Task: estimate the r2SCAN result for the TiW4(110) surface (I4/m, tetragonal) (10.0 Å film).
Answer: calculated band gap 0.00 eV

Task: estimate the PBEsol result for the CoAg3Cu2(11-20) surface (P3m1, trigonal) (5.4 Å film).
Answer: density of states within about 0.2 eV of the Fermi energy 0.482 states/eV per atom and largest single-site spin moment (m_max) 1.818 μB

Q: What does HSE06 give for a neutral interstitial O atom (O_i) in La4Te2SeS (P2/m, monoclinic) (32-atom cell)?
A: The density of states within about 0.4 eV of the Fermi energy is 0.384 states/eV per atom.

Task: estimate the r2SCAN result for Sc3RhNi2SiGe2 (Amm2, orthorhombic).
Answer: density 6.303 g/cm^3, average nearest-neighbor distance 2.545 angstrom, a 3.831 angstrom, b lattice parameter 11.12 angstrom, lattice constant c 6.538 angstrom and mean separation ⟨d⟩ between germanium and its 9 closest neighbors 2.665 angstrom